First-principles data

Within r²SCAN ΔSCF on r²SCAN+rVV10 geometries, Cl-terminated Ge(111) (one Cl per top-layer Ge atom) (remark: a 3p hole stands in for the 3d one) is found to have a core-level Ge 3d5/2 binding energy (interior line, about 6 Å deep, from the vacuum level, calibrated to one measured line) of 35.44 eV.
Within r²SCAN ΔSCF on r²SCAN+rVV10 geometries, a surface Ge atom (bonded to H and 2 Ge, and to Cl of the adsorbate; level with the adsorbate-free surface's top heavy atom) beside reacted SOCl2 (split into ClOS (on Si) and Cl (on Ge)) on H:Si0.5Ge0.5(100)-(2×1) with both atoms of every dimer singly H-terminated (at a coverage of 0.82/nm²) (remark: its lab check passed, but had no case like this; one random arrangement of the alloy; a 3p hole stands in for the 3d one; other products may be lower) is found to have a core-level Ge 3d5/2 binding energy (from the vacuum level of the adsorbate-free surface, calibrated to one measured line) of 34.51 eV, a core-level Ge 3d5/2 binding-energy shift (relative to the substrate's own line) of 0.88 eV, an initial-state part of the Ge 3d5/2 shift (relative to the substrate's own line) of 0.55 eV and a final-state (screening) part of the Ge 3d5/2 shift (relative to the substrate's own line) of 0.33 eV.